Computed values

clean Ru(0001), tricarbonyl(trimethylenemethane)ruthenium adsorbed on a full inhibitor layer of HCOOH (bound by HCOOH → CHO2* + ½ H2; 7.6 per nm²), less one molecule per cell,, in-plane cell area 1.57 nm², pressure of the gas 10 Pa by transition-state theory on rev-vdW-DF2//r²SCAN+rVV10 (remark: not checked against measurements; the inhibitors move aside, over an unknown barrier; with estimated vibrations) -> log10 θ_mol,eq (fractional, non-reactive) at 250 °C -8.6
amorphous SiO2 with 4.1 OH per nm², tetrakis(dimethylamido)titanium adsorbed on a full inhibitor layer of acetic acid (bound by AcOH + OH* → C2H3O2* + H2O; 3.4 per nm²), less one molecule per cell,, 1.45 nm² cell, gas at 10 Pa by transition-state theory on rev-vdW-DF2//r²SCAN+rVV10 (remark: not checked against measurements; one patch of a glass that a learned potential made; the slab has a lower form; with estimated vibrations) -> log10 θ_mol,eq (fractional, non-reactive) at 250 °C -9.0
clean W(110), bis(cyclopentadienyl)dihydridomolybdenum adsorbed on a full inhibitor layer of acetic acid (bound by AcOH → C2H3O2* + ½ H2; 7.4 per nm²), in-plane cell area 1.48 nm², pressure of the gas 10 Pa by transition-state theory on rev-vdW-DF2//r²SCAN+rVV10 (remark: not checked against measurements; with estimated vibrations) -> log10 θ_mol,eq (fractional, non-reactive) at 250 °C -9.8
a-Si3N4 with 4.3 NH2/nm² and 4.3 NH/nm², H2 adsorbed on a full inhibitor layer of methanesulfonic acid (bound by MeSO3H + NH2* → CH3SO3* + NH3; 3.4 per nm²), in-plane cell area 1.16 nm², pressure of the gas 10 Pa by transition-state theory on r²SCAN+rVV10 (remark: this method missed its lab check on layers' densities and losses; one patch of a glass that a learned potential made; the slab has a lower form) -> log10 θ_mol,eq (fractional, non-reactive) at 250 °C -7.8